First-principles data

Compound & System & Functional & Remark & one-third of the trace of the ¹⁷O hyperfine tensor [MHz] & ¹⁷O hyperfine tensor eigenvalue closest to zero [MHz] & Principal ¹⁷O hyperfine coupling constant of intermediate magnitude [MHz] & Oxygen-17 principal hyperfine parameter A of largest magnitude [MHz] \\
\hline
low-density a-InGaZnO$_4$ model with ρ = 5.53 g·cm⁻³ & O atom (neighbours Zn at 1.95 Å (which has 4 O), In at 2.08 Å (5 O), In at 2.08 Å (5 O); 3.44 Å from the defect) at an O vacancy with one H 3.2 Å away (charge 0; as H on metal; the missing O was bonded to 3 In and 1 Ga; the metals nearest to the vacant site are In at 1.9 Å, Zn at 2.1 Å, In at 2.3 Å, Ga at 3.0 Å and Ga at 3.5 Å) & LAK on r²SCAN geometries & not checked against measurements; a learned potential made the glass; this form is never the stable one in HSE06 & -51.5 & -41.5 & -42.0 & -71.1 \\